DFT results

a-GaZnO (Ga:Zn = 1:2), Zn atom (bonded to 4 O at 1.92 to 1.98 Å) (the higher in coupling of 2 such), quenched, defect-free, sample ID 6 by r2SCAN meta-GGA (remark: such values missed their lab check; a learned potential made the glass) -> ⁶⁷Zn NQCC (C_Q) 18.3 MHz, asymmetry parameter of the nuclear quadrupole interaction 0.29
a-InGaZnO (In:Ga:Zn = 1:2:1), Zn atom (bonded to 4 O; 3.86 Å from the defect) at interstitial H (charge -1; as a hydroxyl; nearest metals Ga at 2.4 Å, Ga at 2.4 Å, In at 2.8 Å, Ga at 2.9 Å and Ga at 3.0 Å) by r2SCAN meta-GGA (remark: such values missed their lab check; a learned potential made the glass; it may ionize in a larger cell; metals trap two of the electrons, and in HSE06 such forms are almost never as stable as charge +1; includes a lasting rearrangement of the glass) -> ⁶⁷Zn NQCC (C_Q) -19.3 MHz, asymmetry parameter of the nuclear quadrupole interaction 0.67
a-InZnO (In:Zn = 2:1), Zn atom (bonded to 4 O; 2.66 Å from the defect) at interstitial H (charge +1; as a hydroxyl; nearest metals Zn at 2.5 Å, In at 2.6 Å, In at 2.6 Å, Zn at 2.7 Å and In at 2.8 Å) by r2SCAN meta-GGA (remark: such values missed their lab check; a learned potential made the glass) -> ⁶⁷Zn NQCC (C_Q) 21.0 MHz, asymmetry parameter of the nuclear quadrupole interaction 0.07
amorphous In-Ga-Zn oxide (In:Ga:Zn = 1:1:4), Zn atom (bonded to 4 O; 2.79 Å from the defect) at interstitial H (charge -1; as a hydroxyl; nearest metals Zn at 2.4 Å, Ga at 2.6 Å, Zn at 2.6 Å, Ga at 2.7 Å and Zn at 2.8 Å) by LAK on r²SCAN geometries (remark: such values missed their lab check; a learned potential made the glass; the structure isn't a minimum in HSE06; it may ionize in a larger cell; metals trap two of the electrons, and in HSE06 such forms are almost never as stable as charge +1; includes a lasting rearrangement of the glass) -> ⁶⁷Zn NQCC (C_Q) 39.5 MHz
a-InGaZnO (In:Ga:Zn = 5:1:6), Zn atom (bonded to 4 O at 1.93 to 1.99 Å), quenched, defect-free, sample ID 6 by HSE06 on r²SCAN geometries (remark: such values missed their lab check; a learned potential made the glass) -> ⁶⁷Zn NQCC (C_Q) 26.7 MHz
amorphous Ga-Zn oxide (Ga:Zn = 1:5), Zn atom (bonded to 3 O; to 4 O without the defect; 3.59 Å from the defect) at interstitial H (charge -1; as H on metal; nearest metals Zn at 1.6 Å, Zn at 1.7 Å, Zn at 3.1 Å, Zn at 3.5 Å and Ga at 3.5 Å) by HSE06 on r²SCAN geometries (remark: such values missed their lab check; a learned potential made the glass; usually not the lowest form at this charge; includes a lasting rearrangement of the glass) -> ⁶⁷Zn NQCC (C_Q) 53.7 MHz
a-InGaZnO (In:Ga:Zn = 2:1:2), Zn atom (bonded to 4 O at 1.91 to 2.03 Å), quenched, defect-free, sample ID 7 by r2SCAN meta-GGA (remark: such values missed their lab check; a learned potential made the glass) -> ⁶⁷Zn NQCC (C_Q) 28.0 MHz, asymmetry parameter of the nuclear quadrupole interaction 0.75
a-GaZnO (Ga:Zn = 2:1), Zn atom (bonded to 4 O; 3.58 Å from the defect) at an O vacancy holding one H (charge +1; as H on metal; the missing O was bonded to 3 Ga; nearest metals Ga at 1.8 Å, Ga at 1.9 Å, Ga at 2.9 Å, Ga at 3.5 Å and Zn at 3.5 Å) by HSE06 on r²SCAN geometries (remark: such values missed their lab check; a learned potential made the glass) -> ⁶⁷Zn NQCC (C_Q) -24.7 MHz
a-InZnO (In:Zn = 1:2), Zn atom (bonded to 4 O; 3.68 Å from the defect) at an O vacancy (charge 0; the missing O was bonded to 2 In and 2 Zn; nearest metals In at 1.8 Å, Zn at 1.8 Å, Zn at 2.5 Å, In at 2.7 Å and Zn at 3.1 Å) by HSE06 on r²SCAN geometries (remark: such values missed their lab check; a learned potential made the glass) -> ⁶⁷Zn NQCC (C_Q) 25.0 MHz
a-InGaZnO (In:Ga:Zn = 1:3:6), Zn atom (bonded to 4 O; 3.93 Å from the defect) at an O vacancy holding one H (charge +1; as H on metal; the missing O was bonded to 1 Ga and 2 Zn; nearest metals Zn at 1.8 Å, Ga at 1.8 Å, Ga at 2.8 Å, Zn at 2.9 Å and Zn at 3.4 Å) by r2SCAN meta-GGA (remark: such values missed their lab check; a learned potential made the glass) -> ⁶⁷Zn NQCC (C_Q) -24.4 MHz, asymmetry parameter of the nuclear quadrupole interaction 0.73
a-InZnO (In:Zn = 1:1), Zn atom (bonded to 4 O; 3.64 Å from the defect) at an O vacancy holding one H (charge -1; as H on metal; the missing O was bonded to 1 In and 2 Zn; nearest metals Zn at 1.7 Å, Zn at 1.9 Å, In at 2.1 Å, Zn at 3.3 Å and Zn at 3.5 Å) by HSE06 on r²SCAN geometries (remark: such values missed their lab check; a learned potential made the glass; it may ionize in a larger cell; metals trap two of the electrons, and in HSE06 such forms are almost never as stable as charge +1; the sign means little, as η is near 1) -> ⁶⁷Zn NQCC (C_Q) -21.1 MHz
a-InZnO (In:Zn = 1:3), Zn atom (bonded to 3 O; to 4 O without the defect; 1.89 Å from the defect) at an O vacancy with one H 3.4 Å away (charge -1; as H on metal; the missing O was bonded to 4 Zn; the metals nearest to the vacant site are In at 1.8 Å, Zn at 1.9 Å, Zn at 1.9 Å, Zn at 2.7 Å and Zn at 3.1 Å) by r2SCAN meta-GGA (remark: such values missed their lab check; a learned potential made the glass; it may ionize in a larger cell; metals trap two of the electrons, and in HSE06 such forms are almost never as stable as charge +1) -> ⁶⁷Zn NQCC (C_Q) 27.1 MHz, asymmetry parameter of the nuclear quadrupole interaction 0.45
amorphous InGaZnO4, Zn atom (bonded to 4 O; 3.90 Å from the defect) at interstitial H (charge +1; as a hydroxyl; nearest metals Zn at 2.6 Å, In at 2.6 Å, Ga at 2.6 Å, In at 2.7 Å and Zn at 2.8 Å) by r2SCAN meta-GGA (remark: such values missed their lab check; a learned potential made the glass; includes a lasting rearrangement of the glass; the sign means little, as η is near 1) -> ⁶⁷Zn NQCC (C_Q) 25.0 MHz, asymmetry parameter of the nuclear quadrupole interaction 0.95
a-InZnO (In:Zn = 1:5), Zn atom (bonded to 4 O; 2.52 Å from the defect) at interstitial H (charge +1; as a hydroxyl; nearest metals Zn at 2.2 Å, Zn at 2.3 Å, Zn at 2.4 Å, Zn at 2.5 Å and Zn at 2.6 Å) by LAK on r²SCAN geometries (remark: such values missed their lab check; a learned potential made the glass; the sign means little, as η is near 1) -> ⁶⁷Zn NQCC (C_Q) -11.3 MHz
a-GaZnO (Ga:Zn = 1:1), Zn atom (bonded to 3 O; to 4 O without the defect; 1.81 Å from the defect) at an O vacancy (charge 0; the missing O was bonded to 1 Ga and 2 Zn; nearest metals Ga at 1.4 Å, Zn at 1.5 Å, Zn at 1.8 Å, Ga at 3.3 Å and Ga at 3.4 Å) by HSE06 on r²SCAN geometries (remark: such values missed their lab check; a learned potential made the glass; the sign means little, as η is near 1) -> ⁶⁷Zn NQCC (C_Q) -25.5 MHz
a-InGaZnO (In:Ga:Zn = 10:1:1), Zn atom (bonded to 4 O at 1.86 to 2.18 Å), quenched, defect-free, sample ID 7 by r2SCAN meta-GGA (remark: such values missed their lab check; a learned potential made the glass) -> ⁶⁷Zn NQCC (C_Q) 49.3 MHz, asymmetry parameter of the nuclear quadrupole interaction 0.79
a-InGaZnO (In:Ga:Zn = 2:3:1), Zn atom (bonded to 4 O; 3.92 Å from the defect) at an O vacancy with one H 3.9 Å away (charge -1; as H on metal; the missing O was bonded to 1 In, 2 Ga and 1 Zn; the metals nearest to the vacant site are Zn at 1.5 Å, Ga at 1.8 Å, Ga at 2.1 Å, Zn at 2.6 Å and In at 3.6 Å) by LAK on r²SCAN geometries (remark: such values missed their lab check; a learned potential made the glass; metals trap two of the electrons, and in HSE06 such forms are almost never as stable as charge +1) -> ⁶⁷Zn NQCC (C_Q) 18.1 MHz
a-InGaZnO (In:Ga:Zn = 1:1:2), Zn atom (with a share of the trapped electrons; neighbours O at 1.98, 2.00 and 2.22 Å; nearest metal In at 2.67 Å; 1.42 Å from the defect) at an O vacancy with one H 3.7 Å away (charge -1; as H on metal; the missing O was bonded to 2 Ga and 1 Zn; the metals nearest to the vacant site are Zn at 1.4 Å, In at 1.9 Å, Zn at 2.3 Å, Ga at 3.0 Å and Zn at 3.3 Å) by HSE06 on r²SCAN geometries (remark: such values missed their lab check; a learned potential made the glass; metals trap two of the electrons, and in HSE06 such forms are almost never as stable as charge +1) -> ⁶⁷Zn NQCC (C_Q) 16.9 MHz, asymmetry parameter of the nuclear quadrupole interaction 0.61
a-InGaZnO (In:Ga:Zn = 3:1:1), Zn atom (bonded to 4 O; 3.51 Å from the defect) at interstitial H (charge +1; as a hydroxyl; nearest metals In at 2.6 Å, Ga at 2.7 Å, In at 2.7 Å, In at 2.9 Å and In at 3.0 Å) by r2SCAN meta-GGA (remark: such values missed their lab check; a learned potential made the glass; the sign means little, as η is near 1) -> ⁶⁷Zn NQCC (C_Q) -26.3 MHz, asymmetry parameter of the nuclear quadrupole interaction 0.95
a-InGaZnO (In:Ga:Zn = 3:2:1), Zn atom (bonded to 4 O at 1.88 to 2.16 Å), quenched, defect-free, sample ID 4 by HSE06 on r²SCAN geometries (remark: such values missed their lab check; a learned potential made the glass) -> ⁶⁷Zn NQCC (C_Q) 31.5 MHz